r2SCAN gives Ar at a vacancy trap on the Ti sublattice of AlTi [No. 123] (Ar with 4 Ti and 8 Al neighbors) (remark: not checked against measurements; run without spin, though r2SCAN would give the crystal moments) an interstitial Ar–vacancy binding energy without zero-point correction (positive = attractive) of 4.20 eV and an Eb of interstitial Ar to the vacancy (with ZPE, Eb > 0 for attraction) of 4.23 eV.

PBEsol on rescaled r²SCAN geometries gives Ar at a vacancy trap on the W sublattice of CW [No. 187] (Ar with 6 C and 7 W neighbors) (remark: not checked against measurements; the small cell strains the interstitial, raising its energy) an interstitial Ar–vacancy binding energy without zero-point correction (positive = attractive) of 8.77 eV and a zero-point-corrected vacancy binding energy E_bind of interstitial Ar (ZPE from r2SCAN, positive when binding is favorable) of 8.79 eV.